crystal & functional & average volume of chromium atoms by Bader partitioning [Å³] & average volume of boron atoms by Bader partitioning [Å³] & average volume of oxygen atoms by Bader partitioning [Å³] & average volume of bromine atoms by Bader partitioning [Å³] \\
\hline
cubic Cr$_3$B$_7$O$_{13}$Br & r2SCAN+U & 11.4 & 1.2 & 11.5 & 31.4 \\